Simulation summary

Q: What does r2SCAN meta-GGA give for N_O near the a-Al2O3/a-In3GaZn2O8 interface (distance to interface 1 = 2.4 Å, in a-In3GaZn2O8, nearest neighbors 2 × Ga, 1 × Zn) (remark: one site in one model; one charge is only metastable; the glass itself may hold the carrier; includes a wider rearrangement of the stack; not converged with the cell's size; the same calculation in HSE06 missed its lab check)?
A: The transition level above valence band of amorphous In3GaZn2O8 (+2/+1) is 1.32 eV.